According to Boltzmann equation in r²SCAN+U+rVV10, Mg<sub>2</sub>MnF<sub>6</sub> (P4<sub>2</sub>/mnm, no. 136) (temperature: 300, grain: 20) (remark: without scattering by spins) has an average lattice thermal conductivity at 300 K from the Boltzmann transport equation with r2SCAN+U of 8.66 W/mK, a minimum over directions of the lattice thermal conductivity κ<sub>l</sub> at 300 K from Boltzmann transport using r2SCAN with a Hubbard U correction of 8.16 W/mK, a r2SCAN+U Boltzmann-transport phonon thermal conductivity anisotropy factor (highest/lowest direction) at T = 300 K of 1.19 and an orientationally averaged lattice contribution to the thermal conductivity for a crystallite size of 20 nm at 300 K (vdW-corrected r2SCAN+U) of 4.96 W/mK.
At the Boltzmann equation in r²SCAN+U level, PtVO4 (Cmmm) (temperature: 300) (remark: without scattering by spins) shows an average lattice thermal conductivity at 300 K from the Boltzmann transport equation with r2SCAN+U of 47.42 W/mK, a minimum over directions of the lattice thermal conductivity κ<sub>l</sub> at 300 K from Boltzmann transport using r2SCAN with a Hubbard U correction of 32.26 W/mK and a r2SCAN+U Boltzmann-transport phonon thermal conductivity anisotropy factor (highest/lowest direction) at T = 300 K of 2.33.
According to Boltzmann equation in r²SCAN+U, MgNiGe<sub>2</sub>O<sub>6</sub> (R3, no. 146) (temperature: 300, grain: 50) (remark: without scattering by spins) has an average lattice thermal conductivity at 300 K from the Boltzmann transport equation with r2SCAN+U of 16.50 W/mK, a minimum over directions of the lattice thermal conductivity κ<sub>l</sub> at 300 K from Boltzmann transport using r2SCAN with a Hubbard U correction of 14.99 W/mK, a r2SCAN+U Boltzmann-transport phonon thermal conductivity anisotropy factor (highest/lowest direction) at T = 300 K of 1.15 and an average κ<sub>lat</sub> (r2SCAN+U, 300 K, grain size 50 nm) of 6.9 W/mK.
According to Boltzmann equation in r²SCAN+U, MgFeGe<sub>2</sub>O<sub>6</sub> (C2/c, no. 15) (temperature: 300) (remark: without scattering by spins) has an average lattice thermal conductivity at 300 K from the Boltzmann transport equation with r2SCAN+U of 8.85 W/mK, a smallest principal value of the r2SCAN+U lattice thermal conductivity tensor at 300 K of 6.84 W/mK and a r2SCAN+U Boltzmann-transport phonon thermal conductivity anisotropy factor (highest/lowest direction) at T = 300 K of 1.82.
At the Boltzmann equation in r²SCAN+U level, LiVSiO<sub>4</sub> (Pnma, no. 62) (temperature: 300) (remark: without scattering by spins) shows an average lattice thermal conductivity at 300 K from the Boltzmann transport equation with r2SCAN+U of 7.38 W/mK, a minimum over directions of the lattice thermal conductivity κ<sub>l</sub> at 300 K from Boltzmann transport using r2SCAN with a Hubbard U correction of 5.51 W/mK and a r2SCAN+U Boltzmann-transport phonon thermal conductivity anisotropy factor (highest/lowest direction) at T = 300 K of 1.53.
At the Boltzmann equation in r²SCAN+U level, Dy<sub>2</sub>MnTcO<sub>6</sub> (P2<sub>1</sub>/c, no. 14) (temperature: 300) (remark: without scattering by spins) shows an average lattice thermal conductivity at 300 K from the Boltzmann transport equation with r2SCAN+U of 2.83 W/mK and a minimum over directions of the lattice thermal conductivity κ<sub>l</sub> at 300 K from Boltzmann transport using r2SCAN with a Hubbard U correction of 2.67 W/mK.
According to Boltzmann equation in r²SCAN+U, LiCuV2O6 (R3) (temperature: 300) has an average lattice thermal conductivity at 300 K from the Boltzmann transport equation with r2SCAN+U of 3.46 W/mK, a minimum over directions of the lattice thermal conductivity κ<sub>l</sub> at 300 K from Boltzmann transport using r2SCAN with a Hubbard U correction of 2.34 W/mK, a r2SCAN+U Boltzmann-transport phonon thermal conductivity anisotropy factor (highest/lowest direction) at T = 300 K of 1.72, a mean phonon Γ/ω at 300 K (r2SCAN+U BTE) of 5.00 % and a relative contribution of phonon coherences to the lattice thermal conductivity at 300 K (BTE, r2SCAN+U) of 17.00 %.
According to Boltzmann equation in r²SCAN+U, CoSn(PO<sub>4</sub>)<sub>2</sub> (C2/m, no. 12) (temperature: 300, grain: 50) (remark: without scattering by spins) has an average lattice thermal conductivity at 300 K from the Boltzmann transport equation with r2SCAN+U of 7.15 W/mK, a minimum over directions of the lattice thermal conductivity κ<sub>l</sub> at 300 K from Boltzmann transport using r2SCAN with a Hubbard U correction of 4.23 W/mK, a r2SCAN+U Boltzmann-transport phonon thermal conductivity anisotropy factor (highest/lowest direction) at T = 300 K of 2.09 and an average κ<sub>lat</sub> (r2SCAN+U, 300 K, grain size 50 nm) of 4.1 W/mK.
According to Boltzmann equation in r²SCAN+U, ZnNi<sub>4</sub>O<sub>5</sub> (C2/m, no. 12) (temperature: 300, grain: 1) (remark: without scattering by spins) has an average lattice thermal conductivity at 300 K from the Boltzmann transport equation with r2SCAN+U of 19.39 W/mK, a minimum over directions of the lattice thermal conductivity κ<sub>l</sub> at 300 K from Boltzmann transport using r2SCAN with a Hubbard U correction of 15.23 W/mK, a r2SCAN+U Boltzmann-transport phonon thermal conductivity anisotropy factor (highest/lowest direction) at T = 300 K of 1.50 and an average lattice thermal conductivity at 300 K for a grain size of 1 nm (BTE, r2SCAN+U) of 1.82 W/mK.
At the Boltzmann equation in r²SCAN+U level, Cr<sub>4</sub>SnS<sub>8</sub> (F-43m, no. 216) (temperature: 300) (remark: without scattering by electrons or spins) shows an average lattice thermal conductivity at 300 K from the Boltzmann transport equation with r2SCAN+U of 13.89 W/mK, a minimum over directions of the lattice thermal conductivity κ<sub>l</sub> at 300 K from Boltzmann transport using r2SCAN with a Hubbard U correction of 13.89 W/mK and a r2SCAN+U Boltzmann-transport phonon thermal conductivity anisotropy factor (highest/lowest direction) at T = 300 K of 1.00.
At the Boltzmann equation in r²SCAN+U level, MgNi<sub>4</sub>O<sub>8</sub> (R-3m, no. 166) (temperature: 300, grain: 1) (remark: without scattering by spins) shows an average lattice thermal conductivity at 300 K from the Boltzmann transport equation with r2SCAN+U of 32.80 W/mK, a minimum over directions of the lattice thermal conductivity κ<sub>l</sub> at 300 K from Boltzmann transport using r2SCAN with a Hubbard U correction of 9.66 W/mK, a r2SCAN+U Boltzmann-transport phonon thermal conductivity anisotropy factor (highest/lowest direction) at T = 300 K of 4.59 and an average lattice thermal conductivity at 300 K for a grain size of 1 nm (BTE, r2SCAN+U) of 1.60 W/mK.
At the Boltzmann equation in r²SCAN+U level, NiSO<sub>4</sub> (Cmcm, no. 63) (temperature: 300) (remark: without scattering by spins) shows an average lattice thermal conductivity at 300 K from the Boltzmann transport equation with r2SCAN+U of 10.69 W/mK, a minimum over directions of the lattice thermal conductivity κ<sub>l</sub> at 300 K from Boltzmann transport using r2SCAN with a Hubbard U correction of 9.42 W/mK and a r2SCAN+U Boltzmann-transport phonon thermal conductivity anisotropy factor (highest/lowest direction) at T = 300 K of 1.39.
According to Boltzmann equation in r²SCAN+U, K<sub>2</sub>NiO<sub>2</sub> (I4/mmm, no. 139) (temperature: 300, grain: 1) (remark: without scattering by spins) has an average lattice thermal conductivity at 300 K from the Boltzmann transport equation with r2SCAN+U of 3.78 W/mK, a minimum over directions of the lattice thermal conductivity κ<sub>l</sub> at 300 K from Boltzmann transport using r2SCAN with a Hubbard U correction of 3.27 W/mK, a r2SCAN+U Boltzmann-transport phonon thermal conductivity anisotropy factor (highest/lowest direction) at T = 300 K of 1.47 and an average lattice thermal conductivity at 300 K for a grain size of 1 nm (BTE, r2SCAN+U) of 0.662 W/mK.
According to Boltzmann equation in r²SCAN+U, CuMg<sub>30</sub>MnO<sub>32</sub> (P4/mmm, no. 123) (temperature: 300) (remark: without scattering by spins) has an average lattice thermal conductivity at 300 K from the Boltzmann transport equation with r2SCAN+U of 21.09 W/mK, a smallest principal value of the r2SCAN+U lattice thermal conductivity tensor at 300 K of 20.5 W/mK and a r2SCAN+U Boltzmann-transport phonon thermal conductivity anisotropy factor (highest/lowest direction) at T = 300 K of 1.04.
At the Boltzmann equation in r²SCAN+U level, CaV<sub>4</sub>O<sub>10</sub> (P-1, no. 2) (temperature: 300) (remark: without scattering by spins) shows an average lattice thermal conductivity at 300 K from the Boltzmann transport equation with r2SCAN+U of 4.42 W/mK, a smallest principal value of the r2SCAN+U lattice thermal conductivity tensor at 300 K of 2.36 W/mK and a κ<sub>L</sub>,max/κ<sub>L</sub>,min (r2SCAN+U, 300 K) of 2.54.
According to Boltzmann equation in r²SCAN+U, GeV<sub>2</sub>O<sub>6</sub> (P4<sub>2</sub>/mnm, no. 136) (temperature: 300) (remark: without scattering by spins) has an average lattice thermal conductivity at 300 K from the Boltzmann transport equation with r2SCAN+U of 12.15 W/mK, a smallest principal value of the r2SCAN+U lattice thermal conductivity tensor at 300 K of 11.35 W/mK and a κ<sub>L</sub>,max/κ<sub>L</sub>,min (r2SCAN+U, 300 K) of 1.21.
According to Boltzmann equation in r²SCAN+U, Sc<sub>2</sub>MoO<sub>6</sub> (P321, no. 150) (temperature: 300) has an average lattice thermal conductivity at 300 K from the Boltzmann transport equation with r2SCAN+U of 2.94 W/mK, a minimum over directions of the lattice thermal conductivity κ<sub>l</sub> at 300 K from Boltzmann transport using r2SCAN with a Hubbard U correction of 2.88 W/mK, a r2SCAN+U Boltzmann-transport phonon thermal conductivity anisotropy factor (highest/lowest direction) at T = 300 K of 1.06, a mean phonon Γ/ω at 300 K (r2SCAN+U BTE) of 3.70 % and a relative contribution of phonon coherences to the lattice thermal conductivity at 300 K (BTE, r2SCAN+U) of 25.00 %.
According to Boltzmann equation in r²SCAN+U, double perovskite Ba<sub>2</sub>NiMoO<sub>6</sub> (temperature: 300, grain: 50) (remark: without scattering by spins) has an average lattice thermal conductivity at 300 K from the Boltzmann transport equation with r2SCAN+U of 6.58 W/mK, a minimum over directions of the lattice thermal conductivity κ<sub>l</sub> at 300 K from Boltzmann transport using r2SCAN with a Hubbard U correction of 6.58 W/mK, a r2SCAN+U Boltzmann-transport phonon thermal conductivity anisotropy factor (highest/lowest direction) at T = 300 K of 1.00 and an average κ<sub>lat</sub> (r2SCAN+U, 300 K, grain size 50 nm) of 3.8 W/mK.
According to Boltzmann equation in r²SCAN+U, BaSr2Y2Cu2PtO10 (C2/m) (temperature: 300, grain: 50) (remark: without scattering by spins) has an average lattice thermal conductivity at 300 K from the Boltzmann transport equation with r2SCAN+U of 1.57 W/mK, a minimum over directions of the lattice thermal conductivity κ<sub>l</sub> at 300 K from Boltzmann transport using r2SCAN with a Hubbard U correction of 1.29 W/mK, a r2SCAN+U Boltzmann-transport phonon thermal conductivity anisotropy factor (highest/lowest direction) at T = 300 K of 1.33 and an average κ<sub>lat</sub> (r2SCAN+U, 300 K, grain size 50 nm) of 1.4 W/mK.